CuPtSn<sub>8</sub> (C222) by rSCAN (remark: doubtful: it includes the strain energy of another functional's geometry) => energy of mixing from PtSn4 and CuSn4 in the Ccce structure 7.336 meV/atom